DFT results

## K–Cd pair (neutral atoms, isolated), lowest-lying state found, unrestricted orbitals
scalar-relativistic PBE0 results
remark: unlike r2SCAN's
number of excess majority-spin electrons at a distance of 0.45 Å: 3

## non-crystalline InGaZnO4, O atom (bonded to 2 In and 1 Ga; 3.98 Å from the defect) at an O vacancy (charge 0; the missing O was bonded to 2 Ga and 1 Zn; nearest metals Ga at 1.3 Å, Zn at 1.9 Å, Ga at 2.5 Å, Ga at 3.1 Å and Zn at 3.4 Å)
r²SCAN results
remark: not checked against measurements; a learned potential made the glass; with the core hole its sign may differ
initial-state O 1s binding energy relative to the average for oxygen in the defect-free film: -0.10 eV
initial-state ΔBE(O 1s) vs. the same atom without the defect: 0.38 eV

## rhombohedral GeTe, copper interstitial defect (Cu_i)
HSE06 results
shortest Cu–Ge separation, defect charge +1: 2.40 Å

## gas-phase dissociative electron attachment e⁻ + Sn(CH2tBu)Cl3 → Sn(CH2tBu)Cl2⁻ + Cl
PBE0-D3(BJ)//ωB97X-D3(BJ) results
remark: not checked against measurements
thermodynamic threshold energy at 0 K: 0.74 eV

## tetragonal (P42/nmc) ZrO2 with La on 6.25% of the cation sites and Ta on 6.25% of the cation sites, clamped to the polar phase's (001) plane at -2% biaxial strain, in its own lowest orientation, one quasi-random Zr28La2Ta2O64 cell
r²SCAN+rVV10 results
V per cation: 33.92 Å3
average in-plane normal stress, (σ1 + σ2)/2, tension positive: -3.4 GPa

## the gas-phase ion-pair formation e⁻ + CF3CO → CF2CO⁺ + F⁻ + e⁻, parent molecule: trifluoroacetyl radical
ωB97M-V//ωB97X-D3(BJ) results
remark: not checked against measurements
thermodynamic threshold energy at 0 K: 9.79 eV

## interstitial zinc impurity in amorphous hydrogenated silicon-rich nitride (SiN:H, 13% H), q = 0, mean over supercells
r²SCAN results
remark: the glass is a bond-switching model
total magnetization at the diffusion saddle point: 0 μB
shortest interatomic distance to Zn at the migration transition state: 1.79 Å
elastic strain energy of the glass network at the migration transition state: 4.00 eV

## beta-N4Si3 (P6_3/m), carbon–vacancy complex (C_N–v_N), charge +1, spin 1/2, on the N site with 3 Si at a mean 1.74 Å and the N site with 3 Si at a mean 1.74 Å, about C1 symmetry, nucleus: Si with 3 N at 1.73 to 1.75 Å and 1 C at 1.82 Å, 1.82 Å from the atom with the most spin
r²SCAN on HSE06 geometries results
remark: this charge is never the stable one
Voronoi spin population of the atom: 0.013 electrons